Crystal, Symmetry, Theory, Distance to the next valence band [eV]
CsTaH2Cl8, "P-1, no. 2", r²SCAN+rVV10, 0.06
CsBiMgTe3, "P21/m, no. 11", r²SCAN+rVV10, 0.12
Pm6UO12, "R-3, no. 148", r²SCAN, 0.00
C10H10Cl4N6Zn, Cmc21, r²SCAN+rVV10, 0.00
FrYSe2, "R-3m, no. 166", r²SCAN+rVV10, 0.00
rock-salt magnesium selenide, -, r²SCAN, 0.00
half-Heusler TaFeSb, "F-43m, no. 216", r²SCAN, 0.00
MgCd3Te4, "Amm2, no. 38", r²SCAN+rVV10, 0.00